Computed values

- fluorinated (1̄11) surface of monoclinic ZrO₂ with 18.0 F atoms per nm², ligand transfer F* + TiCl4 → Cl* + TiFCl3, which hands Cl to a top Zr atom (originally bonded to 5 F and 3 O; already with 1 Cl in place of as many F), cell area 1.33 nm²: RPBE//r2SCAN+rVV10 (remark: not checked against measurements; the starting surface has a lower form; the surface is metastable, as it has a lower form) adsorption energy before reaction (negative if bound) 0.35 eV, reaction energy (from the separated reactants to the adsorbed products, before desorption) 1.64 eV
- diamond(100)-(2×1) with 1 H per dimer carbon (2 per dimer), etch step (*C)2(*CH)CH + HF(g) → (*C)2(*CH)CF + H2(g) (HF replacing H), in-plane cell area of 1.01 nm²: HSE06-D3(BJ)//r2SCAN+rVV10 (remark: not checked against measurements) adsorption energy before reaction (negative if bound) -0.14 eV, reaction energy (from the separated reactants to the separated products) 0.81 eV, reaction energy (from the separated reactants to the adsorbed products, before desorption) 0.75 eV, desorption energy of the gaseous product 0.06 eV
- H-covered Ge(110) with one adatom bound to each topmost Ge, etch step Cl2(g) → Cl (on a further Ge) + Cl (on the site's own Ge and its neighbour Ge), with the surface's Ge-Ge and Ge-Ge (the named bond) parted (the first reaction of Cl2 near the Ge-Ge chain bond of (*Ge)(*GeH)2GeCl), in-plane cell area of 1.36 nm²: r2SCAN+rVV10 (remark: not checked against measurements) adsorption energy before reaction (negative if bound) -0.28 eV, reaction energy (from the separated reactants to the product) -0.74 eV
- α-Al₂O₃(0001) hydroxylated to 15.3 bridging OH/nm², reaction O-H* + SiMe2(OMe)2 → O-SiMe2(OMe)* + MeOH (first ligand exchange), simulation cell of area 1.37 nm²: HSE06-D3(BJ)//r2SCAN+rVV10 (remark: not checked against measurements) adsorption energy before reaction (negative if bound) -0.90 eV, reaction energy (from the separated reactants to the separated products) -0.27 eV, reaction energy (from the separated reactants to the separated products, at the best site found) -0.40 eV, reaction energy (from the separated reactants to the adsorbed products, before desorption) -0.96 eV, desorption energy of the gaseous product 0.69 eV